Simulation summary

crystal  space group  method  remark  enthalpy of formation [eV per atom]
Ge1 Si3 Sn2  F222  DFT (PBE)  -  0.32
tungsten cobalt germanide (WCoGe)  P-62m  DFT-LDA  doubtful: it includes the strain energy of another functional's geometry  -0.03
H1 Li4 P1  I4₁/a  DFT (PBE)  -  -0.54
gallium aluminum arsenide (GaAlAs₂)  F-43m  DFT-LDA  doubtful: it includes the strain energy of another functional's geometry  -0.39
WPF  P-6m2  rev-vdW-DF2  -  -0.43
Ga2Al3As5  R3m  DFT-LDA  -  -0.41
CdMgTe2  P3m1  PET-OMat-S (machine-learned potential)  -  -0.67
Al1 As5 Ga6 N2  Cm  PET-OMAD-S (machine-learned potential)  -  -0.26